DFT results

## In3GaAs4 (Amm2)
DFT (LDA) results
remark: doubtful: it includes the strain energy of another functional's geometry
ΔH_mix relative to InAs (P42/mnm) and GaAs (P42/mnm): 14.81 meV atom⁻¹

## ordered AgTe0.5S0.5 (110) (#36), 4.1 Å film
vdW-DF3-opt1 results
calculated band gap Eg: 1.56 eV

## Co2MgSi (Immm)
SevenNet-l3i5 (machine-learned potential) results
volume per atom: 11.6 Å3/atom

## Ag4As2BaSb2Sr3 (#8)
DFT-PBEsol results
formation energy: -0.77 eV atom⁻¹

## AgCdAlTe3 (Cm), (010) surface, 11.1 Å film
HISS+SOC results
calculated direct gap Eg,dir: 2.487 eV

## As3B2In2P (010) (#8), 9.3 Å film
DFT (LDA) results
electron affinity: 4.18 eV

## TiMo5PtAl (Pmm2), neutral Mo-on-Pt antisite, 32-atom cell
vdW-DF2 results
DOS near EF (about ±0.4 eV): 0.928 states/eV per atom

## AuPt2Te3 (0001) (#164), 5.1 Å film
DFT-PBEsol results
surface energy σ: 0.36 J m⁻²

## GaIn6Mg5 (001) (#71), 6.7 Å film
DFT-r2SCAN results
DOS near EF (about ±0.2 eV): 0.567 states/eV per atom

## Ag5Ba6Pd (#12)
r²SCAN+D3(BJ)-ATM results
DOS near EF (about ±0.4 eV): 0.756 states/eV per atom

## AlNaSe2 (#12), neutral Se vacancy (3-fold site), 32-atom cell
DFT-HSE06 results
max. displacement of host atoms: 0.319 Å

## In5IrZr (#123), neutral In vacancy (12-fold site), 28-atom cell, from the pure elements
DFT (LDA) results
remark: doubtful: it includes the strain energy of another functional's geometry
energy of formation: 0.81 eV

## monoclinic HfO2 (#14), Cd atom occupying a Hf lattice site, 12.5% Cd
DFT-r2SCAN results
total spin magnetic moment of the cell: 2 μB
max. atomic spin moment ms: 0.476 μB

## BiCu (#51), 2D form, 2 layers
r²SCAN+D3(BJ) results
cleaving energy: 0.56 J m⁻²

## ClOPu (#129)
DFT-HSE06 results
remark: doubtful
calculated band gap Eg: 1.46 eV

## CoIr, (010)-oriented slab, about 8 Å thick ({0001} on the underlying hexagonal axes)
WC results
DOS near EF (about ±0.2 eV): 1.407 states/eV per atom
spin polarization near EF: -11.90 %
max. atomic spin moment ms: 1.415 μB

## Al3Au4GeSr2 (#115), neutral Al vacancy (4-fold site), 40-atom cell
DFT-PBEsol results
DOS near EF (about ±0.4 eV): 0.417 states/eV per atom

## AlB2GaP4 (#8)
DFT-PBEsol results
harmonic mean of the directional hole effective masses: 0.292 mₑ
VRH shear modulus G: 79.95 GPa
E_VRH: 195.1 GPa
Poisson's ratio (Hill): 0.220
calculated Vickers hardness (empirical relation): 12.07 GPa

## Ba2Fe2O9PbSr (#164)
TM results
remark: doubtful: it includes the strain energy of another functional's geometry
ΔH_mix relative to Ba3Fe2PbO9 (P-3m1) and Sr3Fe2PbO9 (P-3m1): -2.461 meV atom⁻¹

## La2ZnCrO6 (R-3), (11-20) surface, 11.1 Å film
PBEsol+DMFT results
largest screened d-shell local moment in the paramagnetic phase: 2.906 μB
highest instantaneous on-site magnetic moment of the d electrons: 3.067 μB

## CsKLiSb (P21/m)
PET-MAD-S 1.6 (machine-learned potential) results
formation energy: -0.61 eV atom⁻¹

## Cr4Nb4Sn (#44)
DFT-r2SCAN results
average bond length from Cr to its 14 closest atoms: 2.870 Å

## Mn4As6S3 (R3m), Si substituting for As (site 2 of 4), 1 in 12
DFT-r2SCAN results
DOS near EF (about ±0.4 eV): 0.454 states/eV per atom

## Al5GaSb6 (#146), neutral antisite Sb on the Al sublattice (site 2 of 3), 48-atom cell, from the pure elements
DFT-PBEsol results
energy of formation: 1.58 eV